DFT results

Formula  Space group  Functional  Remark  Magnetic moment [μ_B/atom]
copper gold oxide (CuAuO2)  C2/m  r2SCAN meta-GGA  the magnetic order is undecided  0.1
cesium rubidium tin iodide (CsRbSn2I6)  Fm-3m  r2SCAN+rVV10  -  0.0
intermetallic MgCu2Be3  P6/mmm  r2SCAN meta-GGA  -  0.0
K3LiO4Si  C2  DFT (PBE)  -  0.0
rubidium bismuth selenide (Rb3BiSe3)  P2_13  r2SCAN+rVV10  -  0.0
Co3H  P-3m1  r2SCAN meta-GGA  -  0.0
sodium magnesium chloride (Na2MgCl4)  I-42d  r2SCAN+rVV10  -  0.0
CsTcCl6  R-3  r2SCAN+rVV10  -  0.2
intermetallic Ac2Au2ZnSn  Pmma  r2SCAN meta-GGA  -  0.0
NaBeF3  Pm-3m  r2SCAN meta-GGA  -  0.0
ILaO6Rb2  Fm-3m  DFT (PBE)  -  0.0
Rb3NiS3  C2/m  r2SCAN meta-GGA  -  0.0
CaS2O6  P21/c  r2SCAN meta-GGA  -  0.0
KS2Sb  R-3m  r2SCAN+rVV10  -  0.0
monoclinic double perovskite FeLa2MnO6  -  r2SCAN+U  -  0.0
gallium chromium oxide (GaCrO3)  C2/m  r2SCAN+U  -  0.0